Calculated properties

At the HISS level, interstitial H near the interface of amorphous HfO2 on amorphous SiO2 (2.3 Å into the amorphous SiO2 from interface 2, bonded to 1 O at charge +1, bonded to 1 Si at charge -1) (remark: one site in one model; shallow levels aren't counted; its depth differs with its charge) shows an equilibrium charge state for E_F = E_VBM of a-HfO2 of 1 e and a defect charge state with the Fermi level at the conduction band edge of amorphous HfO2 of -1 e.